Computed values

Task: estimate the r2SCAN+rVV10 result for trigonal In$_{2}$Sn (space group P$\bar{3}$m1).
Answer: density 7.37 g cm⁻³, atomization energy per atom 2.85 eV atom⁻¹ and DOS at the Fermi level 0.51 per eV per atom

Q: What does r2SCAN give for tetragonal W$_{5}$Si$_{9}$P (space group I4mm)?
A: The density is 9.93 g cm⁻³, the energy relative to competing phases is 55 meV per atom, the atomization energy per atom is 5.95 eV atom⁻¹ and the DOS at the Fermi level is 0.11 per eV per atom.

Experiment gives NaV2O5 (α', Pmn21) a density of 3.42 g/cm³ (directly measured density).
Task: estimate the r2SCAN+U result for orthorhombic NaV$_{2}$O$_{5}$ (space group Pmmn).
Answer: density 3.49 g cm⁻³ and energy relative to competing phases -4 meV per atom

Q: What does r2SCAN give for trigonal LiRh$_{3}$Ge$_{6}$ (space group P$\bar{3}$m1)?
A: The density is 7.87 g cm⁻³, the energy relative to competing phases is 79 meV per atom, the atomization energy per atom is 4.43 eV atom⁻¹ and the DOS at the Fermi level is 0.27 per eV per atom.

Task: estimate the r2SCAN result for rhombohedral CaIn$_{2}$N$_{2}$ (space group R$\bar{3}$m).
Answer: density 6.07 g cm⁻³ and atomization energy per atom 3.86 eV atom⁻¹

Q: What does r2SCAN+rVV10 give for Li2CdZnGa6As8 (space group Pmm2)?
A: The density is 5.27 g cm⁻³, the energy relative to competing phases is 38 meV per atom and the atomization energy per atom is 3.17 eV atom⁻¹.

Q: What does r2SCAN give for monoclinic Mg$_{4}$SiS$_{6}$ (space group Cc)?
A: The density is 2.22 g cm⁻³, the energy relative to competing phases is 44 meV per atom and the atomization energy per atom is 4.07 eV atom⁻¹.

As measured, KAuO2 (Pmmm) has a density of 7.06 g/cm³ (X-ray powder diffraction).
Task: estimate the r2SCAN result for orthorhombic KAuO$_{2}$ (space group Pmmm).
Answer: density 7.01 g cm⁻³, energy relative to competing phases 6 meV per atom and atomization energy per atom 3.40 eV atom⁻¹

Task: estimate the r2SCAN result for rhombohedral Be$_{2}$GaC (space group R$\bar{3}$m).
Answer: density 3.83 g cm⁻³, atomization energy per atom 4.48 eV atom⁻¹ and DOS at the Fermi level 0.249 per eV per atom

Q: What does r2SCAN give for tetragonal Li$_{3}$B$_{5}$O$_{8}$(OH)$_{2}$ (space group P4$_{1}$2$_{1}$2)?
A: The density is 2.33 g cm⁻³, the energy relative to competing phases is -11 meV per atom and the atomization energy per atom is 5.80 eV atom⁻¹.

Task: estimate the r2SCAN+rVV10 result for Hg3In6P7Se2 (space group Imm2).
Answer: density 5.90 g cm⁻³, energy relative to competing phases 69 meV per atom, atomization energy per atom 2.92 eV atom⁻¹ and DOS at the Fermi level 0.29 per eV per atom

Task: estimate the r2SCAN result for MgB12C2 (space group Imma).
Answer: density 2.72 g cm⁻³, energy relative to competing phases -37 meV per atom and atomization energy per atom 6.28 eV atom⁻¹

Q: What does r2SCAN+rVV10 give for rhombohedral KGaAl$_{2}$SnP$_{4}$ (space group R3m)?
A: The density is 3.27 g cm⁻³, the energy relative to competing phases is 22 meV per atom and the atomization energy per atom is 3.80 eV atom⁻¹.

Task: estimate the r2SCAN result for LaScTe3 (space group Pnma).
Answer: density 5.86 g cm⁻³, energy relative to competing phases 2 meV per atom and atomization energy per atom 4.62 eV atom⁻¹

Q: What does r2SCAN give for rhombohedral Zr$_{5}$ReOs$_{4}$ (space group R$\bar{3}$m)?
A: The density is 13.26 g cm⁻³, the energy relative to competing phases is 0 meV per atom, the atomization energy per atom is 7.37 eV atom⁻¹ and the DOS at the Fermi level is 0.24 per eV per atom.

Q: What does PBEsol give for trigonal Hf$_{2}$NH$_{2}$ (space group P$\bar{3}$m1)?
A: The density is 12.91 g cm⁻³, the energy relative to competing phases is 3 meV per atom and the DOS at the Fermi level is 0.30 per eV per atom.

Q: What does r2SCAN give for triclinic Li$_{3}$SrN$_{3}$ (space group P1)?
A: The density is 2.73 g cm⁻³ and the energy relative to competing phases is 85 meV per atom.

Measurements on ZnV2O6 (C2) find a density of 4350 kg/m³.
Q: What does r2SCAN+U give for ZnV2O6 (space group Pbcn)?
A: The density is 4.84 g cm⁻³ and the energy relative to competing phases is 9 meV per atom.

Task: estimate the r2SCAN result for hexagonal ZrNbC$_{2}$ (space group P6$_{3}$/mmc).
Answer: density 7.16 g cm⁻³, atomization energy per atom 7.61 eV atom⁻¹ and DOS at the Fermi level 0.608 per eV per atom

Q: What does r2SCAN+rVV10 give for rhombohedral BaNiF$_{6}$ (space group R$\bar{3}$m)?
A: The density is 4.88 g cm⁻³, the energy relative to competing phases is -177 meV per atom and the atomization energy per atom is 4.34 eV atom⁻¹.

Task: estimate the PBEsol result for cubic Li$_{16}$Cu$_{32}$GaGe$_{3}$Si$_{12}$ (space group Im$\bar{3}$m).
Answer: density 6.18 g cm⁻³, energy relative to competing phases 11 meV per atom and DOS at the Fermi level 0.25 per eV per atom

Q: What does r2SCAN give for tetragonal Au$_{2}$Be (space group I4/mmm)?
A: The density is 15.55 g cm⁻³, the atomization energy per atom is 3.67 eV atom⁻¹ and the DOS at the Fermi level is 0.235 per eV per atom.

Task: estimate the r2SCAN result for Nd4Cd15S21 (space group Cm).
Answer: density 4.63 g cm⁻³ and energy relative to competing phases 29 meV per atom

Task: estimate the r2SCAN+U result for orthorhombic NiWO(PO$_{4}$)$_{2}$ (space group Pnma).
Answer: density 4.32 g cm⁻³ and energy relative to competing phases 59 meV per atom

Q: What does r2SCAN+rVV10 give for monoclinic BiHfSbO$_{4}$S (space group P2$_{1}$/c)?
A: The density is 8.35 g cm⁻³, the energy relative to competing phases is 61 meV per atom and the atomization energy per atom is 5.40 eV atom⁻¹.

Q: What does r2SCAN give for orthorhombic Mo$_{4}$TcSiB$_{2}$ (space group Fmm2)?
A: The density is 8.88 g cm⁻³, the energy relative to competing phases is 28 meV per atom, the atomization energy per atom is 6.13 eV atom⁻¹ and the DOS at the Fermi level is 0.64 per eV per atom.

Task: estimate the r2SCAN+rVV10 result for hexagonal Pt$_{3}$Bi$_{2}$Sb (space group P6$_{3}$/mmc).
Answer: density 14.10 g cm⁻³, energy relative to competing phases 13 meV per atom, atomization energy per atom 4.64 eV atom⁻¹ and DOS at the Fermi level 0.38 per eV per atom

Task: estimate the r2SCAN+rVV10 result for RbRu(CN)3 (space group Fm-3m).
Answer: density 3.17 g cm⁻³, energy relative to competing phases 5 meV per atom and atomization energy per atom 5.83 eV atom⁻¹

Q: What does r2SCAN give for rhombohedral Ba$_{4}$Zr(PO$_{4}$)$_{4}$ (space group R$\bar{3}$m)?
A: The density is 4.62 g cm⁻³, the energy relative to competing phases is 32 meV per atom and the atomization energy per atom is 6.00 eV atom⁻¹.

Q: What does r2SCAN give for trigonal YAlTeO$_{6}$ (space group P312)?
A: The density is 5.28 g cm⁻³, the energy relative to competing phases is -11 meV per atom and the atomization energy per atom is 5.60 eV atom⁻¹.

Task: estimate the r2SCAN result for orthorhombic BaRe$_{2}$Si$_{2}$ (space group Fddd).
Answer: density 8.77 g cm⁻³, energy relative to competing phases 259 meV per atom, atomization energy per atom 5.40 eV atom⁻¹ and DOS at the Fermi level 0.56 per eV per atom

Task: estimate the r2SCAN result for rhombohedral CaYO$_{2}$F (space group R3m).
Answer: density 3.92 g cm⁻³ and atomization energy per atom 6.20 eV atom⁻¹